Simulation summary

| crystal | space group | theory | ΘD (elastic) [K] |
|---|---|---|---|
| Li2SiTeSe2 | Cmc2_1 | PET-OMat-S+D3(BJ) (machine-learned potential) | 216.8 |
| BaAuSbSe3 | P2_1/m | DFT (PBEsol) | 171.5 |
| Sc3Au2Ga4 | C2/m | DFT (PBEsol) | 323.4 |
| La2PtPd2 | Immm | DFT (PBEsol) | 188.7 |
| BaSrCa4P2Sb2 | I4mm | AM05 | 186.7 |
| WIr2Ga | P4/mmm | DFT (PBEsol) | 365.2 |
| Ni4MnFe3 | I4/mmm | PET-OMat-S (machine-learned potential) | 446.0 |
| Sc2Co2Si | C2/c | DFT (PBEsol) | 397.5 |
| Zr4GaCo | I422 | HSE06 hybrid DFT | 266.2 |
| Sr2CaTaO6 | C2/m | SevenNet-0 (machine-learned potential) | 363.4 |
| Sr2PdO4 | Pbam | DFT (PBEsol) | 397.5 |
| MgSbSe2Br | C2/m | DFT (PBEsol) | 224.3 |